According to r2SCAN+rVV10, Fm-3m Ag(110) on top of Pnma Sb2Se3(101), lattice match 4 (remark: this method failed a lab check: work of separation) has a work of separation of 0.855 J/m².
According to r2SCAN+rVV10, Pm-3m KHgF3(110) on top of I-42d CuGaSe2(110) has a work of separation of 0.956 J/m², a shortest distance across of 1.82 Å and an interface dipole of -0.672 eV.
According to HSE06 + spin-orbit coupling, ZnS/AlP1−xSbx (x = 0.0625), (110) orientation, at the in-plane lattice constant of ZnS (remark: this method failed a lab check: barrier for electrons) has an electron barrier from the first layer into the second of -0.661 eV.
According to r2SCAN, Y8CN3 (R-3m, rhombohedral) has a largest atomic moment of 0.16 μB, a magnetisation of 0.00 T, a size of the spin polarisation at Fermi level of 0.00 % and a lead of parallel spins over the best other order of -8 meV per magnetic atom.
At the r2SCAN+rVV10 level, I4/mmm Ba4As2O(001) on P-4m2 AlInP2(100) [zincblende (110)] shows a work of separation of 0.783 J/m², a shortest distance across of 2.52 Å and an interface dipole of -1.82 eV.
According to r2SCAN+rVV10, bilayer In2Se5 has a normal stiffness of 60.8 GPa/nm, a shear stiffness of 19.5 GPa/nm and a gap between the layers' outermost nuclei of 2.59 Å.
According to r2SCAN+rVV10, Pm-3m TiRu(110) on top of P212121 GeF2(011) (remark: this method failed a lab check: work of separation) has a work of separation of 1.96 J/m².
According to r2SCAN with HSE06 band edges, a film of ScSi on AlAs(001) (remark: this method failed a lab check: a barrier's change between two contacts on one III–V crystal; this method failed a lab check: a barrier's change between two nitrides or other such compounds on Si or Ge) has an electron barrier of 0.683 eV and a hole barrier of 1.31 eV.
At the r2SCAN+rVV10 level, Fd-3m LiGa(111) on top of P-3m1 Ge2Sb2Te5(0001) shows a shortest distance across of 2.89 Å and an interface dipole of -1.16 eV.
According to r2SCAN+rVV10, Fm-3m NbN(100) on P-4m2 Ga2AsP(100) [zincblende (110)] (remark: this method failed a lab check: work of separation) has a work of separation of 1.25 J/m².
At the r2SCAN+rVV10 with HSE06 band edges level, R-3m GeSb2Te4(0001) covered by R-3m Al4C3(0001) shows a valence offset (film less substrate) of -0.0812 eV and a conduction offset (film less substrate) of 1.83 eV.
According to r2SCAN+rVV10, Pt(111) on CeO2(111) (fluorite structure) (remark: this method failed a lab check: a work of adhesion's change between two substrates) has a work of separation of 1.42 J/m², a work of adhesion (at most twice the metal's surface energy) of 1.42 J/m² and a contact angle of 109 degrees.